Calculated properties

- GaIn$_3$Se$_4$ [P3m1]: DFT (LDA) (remark: doubtful: it includes the strain energy of another functional's geometry) ΔH$_f$ -0.49 eV per atom
- I$_6$TeTl$_2$ [Fm$\bar{3}$m]: MACE-MPA-0 (machine-learned potential) ΔH$_f$ -0.51 eV per atom
- CoCu$_3$ [P6$_3$/mmc]: DFT (LDA) (remark: doubtful: it includes the strain energy of another functional's geometry) ΔH$_f$ 0.21 eV per atom
- KLaO$_6$Ti$_2$ [P4/mmm], initial space group Cm: MACE-MPA-0 (machine-learned potential) ΔH$_f$ -3.20 eV per atom
- C$_2$PbSi$_2$Sn [P3m1]: PW91+SOC (remark: doubtful: it includes the strain energy of another functional's geometry) ΔH$_f$ 0.09 eV per atom
- BaCaSn2O6 [P4/mmm]: DFT-PBEsol ΔH$_f$ -2.20 eV per atom
- LaSi$_6$ [P4/nbm]: DFT-PBEsol ΔH$_f$ -0.06 eV per atom
- Fe$_7$O$_{12}$Sb [Cm]: PBE+U ΔH$_f$ -1.59 eV per atom
- Al$_2$BaO$_6$Sn [P4/mmm]: SevenNet-l3i5 (machine-learned potential) ΔH$_f$ -2.19 eV per atom
- SSe$_3$W$_2$ [P$\bar{3}$m1], P$\bar{3}$m1-type order, 5% pairs of dissimilar atoms: PET-OMat-S (machine-learned potential) (remark: doubtful: it includes the strain energy of another functional's geometry) ΔH$_f$ -0.60 eV per atom
- Ru$_3$Si$_3$VZr$_2$ [Amm2]: rSCAN (remark: doubtful: it includes the strain energy of another functional's geometry) ΔH$_f$ -0.83 eV per atom
- NbO$_8$Ru$_3$ [Cmmm]: DFT-PBEsol ΔH$_f$ -1.50 eV per atom
- O$_6$RuSnSr$_2$ [P4/mmm]: DFT-PBEsol ΔH$_f$ -2.07 eV per atom
- InGaAlP3 [P3m1]: RPBE ΔH$_f$ -0.41 eV per atom
- CdMgO$_4$Zn$_2$ [P4mm]: DFT (LDA) (remark: doubtful: it includes the strain energy of another functional's geometry) ΔH$_f$ -1.35 eV per atom
- FeNi$_2$O$_6$P [R3]: DFT (LDA) (remark: doubtful: it includes the strain energy of another functional's geometry) ΔH$_f$ -1.54 eV per atom